Calculated properties

## wurtzite GaN (P63mc), Co on Ga's site, charge -1, spin 3/2, about C3v symmetry, nucleus: Ga with 4 N at 1.92 to 1.96 Å, 3.16 Å from the atom with the most spin, mean of 3 alike
DFT-HSE06 results
remark: the isotropic part lacks core polarization
gallium-69 hyperfine parameter along the principal axis of weakest coupling: 0.97 MHz
gallium-69 hyperfine parameter along the principal axis of second-strongest coupling: 1.86 MHz
largest-magnitude principal value of the ⁶⁹Ga hyperfine tensor: 2.85 MHz